Formula & Symmetry & Functional & Result \\
\hline
UCoGe & P6$_{3}$/mmc & r2SCAN & free-carrier plasma energy without interband screening 1.31 eV; lowest of the three principal unscreened plasma energies 1.25 eV; energy of the lowest plasmon mode 15.97 eV; fraction of incident sunlight absorbed by an opaque specimen 46 %; light transmittance τ$_{v}$ of a 10 nm layer 19 %; bandwidth of hyperbolic dispersion 0.00 eV \\
Ca$_{2}$PtSb & P2$_{1}$/m & r²SCAN+rVV10 & d$_{NN}$(Pt–Sb) 2.73 Å; d$_{NN}$(Ca–Pt) 3.09 Å \\